Simulation summary

DFT (PBEsol) run on Tl3AsSe2S [Cm] finished: harmonic average of the effective mass of holes over crystal directions = 0.291 m₀
DFT (PBEsol) run on LaPb2TaO6 [C2/m], +1.5% (001) biaxial strain finished: harmonic average of the effective mass of holes over crystal directions = 0.794 m₀, total energy per atom referenced to zero strain = 2.633 meV atom⁻¹, average in-plane normal stress (+ tensile, − compressive) = 1.850 GPa
DFT (PBE) run on alpha-PbO (remark: doubtful) finished: harmonic average of the effective mass of holes over crystal directions = 2.314 m₀
PBE+D4 run on Na6Se2O8FCl [Fm-3m], on the lattice of Na6S2O8FCl (remark: doubtful) finished: harmonic average of the effective mass of holes over crystal directions = 4.956 m₀
DFT (PBE) run on Mg6HgTe7 [R3m], lattice parameters set to Cd6HgTe7 values finished: harmonic average of the effective mass of holes over crystal directions = 0.248 m₀
MS2 run on TiSiO4 [Cmmm] finished: harmonic average of the effective mass of holes over crystal directions = 1.826 m₀
DFT-LDA run on beta-quartz GeO2 (remark: doubtful) finished: harmonic average of the effective mass of holes over crystal directions = 3.711 m₀
DFT (PBE) run on LaScS3 [Pnma], -2.25% (010) biaxial strain finished: harmonic average of the effective mass of holes over crystal directions = 0.489 m₀
PBE+D3(BJ) run on MgTiO3 [P4mm] (remark: doubtful) finished: harmonic average of the effective mass of holes over crystal directions = 1.424 m₀
BLYP+D3 run on CaCu2O4 [I4_1/a] (remark: doubtful) finished: harmonic average of the effective mass of holes over crystal directions = 4.978 m₀
optB88-vdW run on ordered Ga0.5Al0.5P [P3m1], under uniaxial strain of -0.75% in the [11-20] direction finished: harmonic average of the effective mass of holes over crystal directions = 0.306 m₀
vdW-DF-cx run on GeSiO4 [C2/m] finished: harmonic average of the effective mass of holes over crystal directions = 1.286 m₀
DFT (PBE) run on Al5NP3As [Cm] finished: harmonic average of the effective mass of holes over crystal directions = 0.402 m₀
DFT (PBE) run on Na3CoO3 [I-43m], under uniaxial strain of -0.75% in the [001] direction (remark: doubtful) finished: harmonic average of the effective mass of holes over crystal directions = 2.440 m₀
DFT (PBE) run on AlBN2 [P-4m2], +2% (100) biaxial strain (remark: doubtful) finished: harmonic average of the effective mass of holes over crystal directions = 0.723 m₀
vdW-DF run on ScGe2SbSe5 [P3m1] finished: harmonic average of the effective mass of holes over crystal directions = 0.973 m₀
DFT (PBEsol) run on SnGeSi10 [Cm] (remark: doubtful: the gap is so narrow that the bands may be inverted) finished: harmonic average of the effective mass of holes over crystal directions = 0.193 m₀
DFT (PBEsol) run on Sc4In3N7 [R3m] finished: harmonic average of the effective mass of holes over crystal directions = 0.427 m₀
DFT (PBE) run on HfTiSiGeO8 [I-4m2] finished: harmonic average of the effective mass of holes over crystal directions = 2.483 m₀
r2SCAN meta-GGA run on SnSiO4 [P-6m2], on the lattice of GeSiO4 (remark: doubtful) finished: harmonic average of the effective mass of holes over crystal directions = 6.577 m₀
r2SCAN+rVV10 run on MgSn5O6 [P4mm], -1.5% (001) biaxial strain (remark: doubtful: the gap is so narrow that the bands may be inverted) finished: harmonic average of the effective mass of holes over crystal directions = 1.109 m₀
DFT (PBE) run on HfSnGe2O8 [Cmmm] finished: harmonic average of the effective mass of holes over crystal directions = 1.627 m₀
MS2 run on ordered AlP0.375As0.625 [Pm], under uniaxial strain of -2.4% in the [001] direction finished: harmonic average of the effective mass of holes over crystal directions = 0.333 m₀
PBE+D3(BJ) run on Ga8Te2Se3S3 [P3m1] (remark: doubtful: the gap is so narrow that the bands may be inverted) finished: harmonic average of the effective mass of holes over crystal directions = 0.272 m₀
mBJ run on SnO2 [P4_2/nmc] finished: harmonic average of the effective mass of holes over crystal directions = 1.216 m₀
TPSS run on RbOH [Cmcm] (remark: doubtful: it relaxed to a cell whose proportions differ from the given one's by over 8%) finished: harmonic average of the effective mass of holes over crystal directions = 2.174 m₀
DFT-LDA run on HfPtS4 [P2/m] finished: harmonic average of the effective mass of holes over crystal directions = 0.532 m₀, polycrystalline shear modulus in the Voigt-Reuss-Hill approximation = 30.06 GPa, Young's modulus (Voigt–Reuss–Hill average) = 74.98 GPa, Poisson's ratio (Voigt–Reuss–Hill average) = 0.247
r2SCAN+D3(BJ) run on SnSe2 [Ibam] finished: harmonic average of the effective mass of holes over crystal directions = 0.552 m₀
r2SCAN meta-GGA run on AlGa2As3 [I-4m2], lattice parameters set to AlGa2P3 values finished: harmonic average of the effective mass of holes over crystal directions = 0.214 m₀
DFT (PBE) run on Li2Al2Se3Te [C2] (remark: doubtful) finished: harmonic average of the effective mass of holes over crystal directions = 0.548 m₀
optB88-vdW run on rorisite (CaFCl) (remark: doubtful) finished: harmonic average of the effective mass of holes over crystal directions = 5.082 m₀
DFT-LDA run on LiAgCl2 [I41/amd] finished: harmonic average of the effective mass of holes over crystal directions = 0.597 m₀